{"compound": "interface diffusion of In along the Cu(111)‖3C-SiC(111) coincidence interface (Si-terminated 3C-SiC)", "system": "13:9 coincidence cell, rotation angle 13.9°, SiC strained by -1.4% and -1.4%", "method": "PBEsol", "remark": "the same calculation in r2SCAN missed its lab check; an idealized interface", "E(substitutional In) − E(most stable In state there) [eV]": 0.00, "energy difference between the substitutional In–vacancy pair on Cu sites and the most stable state of In there [eV]": 0.79}